DFT results

According to r2SCAN+rVV10, a Pca2_1 Hf$_{0.5}$Zr$_{0.5}$O$_2$ (101) slab in vacuum (8 cation layers) (spontaneous polarization along c, Hf and Zr on alternating atomic planes, 2:1 F-for-O exchange, 2 O replaced per 37 Å² of each surface) (remark: not checked against measurements; it may have no barrier to the lower form; only metastable) has a polar displacement in the middle of the film as a fraction of the bulk value, along the bulk displacement direction of 55 %, an in-plane polar displacement of cations relative to anions at the film centre (magnitude) of 0.155 angstrom and a mid-slab polar offset of cations from anions in the direction of the positive surface of 0.075 angstrom.

At the r2SCAN+rVV10 level, a free-standing (001) film of 6 cation layers cut from polar orthorhombic (Pca21) ZrO2 (polar axis c, with 1 × (F⁻ added on the positive face and H⁺ added on the negative face) per 27 Å² cell) (remark: not checked against measurements) shows a polar displacement in the middle of the film as a fraction of the bulk value, along the bulk displacement direction of 110 %, an in-plane polar displacement of cations relative to anions at the film centre (magnitude) of 0.009 angstrom and a mid-slab polar offset of cations from anions in the direction of the positive surface of 0.319 angstrom.

According to r2SCAN+rVV10, a Pca2_1 HfO$_2$ (011) slab in vacuum (8 cation layers) (polar axis along c, 2 H$_2$O adsorbed on each surface per 37 Å² cell) (remark: not checked against measurements) has a polar displacement in the middle of the film as a fraction of the bulk value, along the bulk displacement direction of 67 %, an in-plane polar displacement of cations relative to anions at the film centre (magnitude) of 0.200 angstrom and a mid-slab polar offset of cations from anions in the direction of the positive surface of 0.073 angstrom.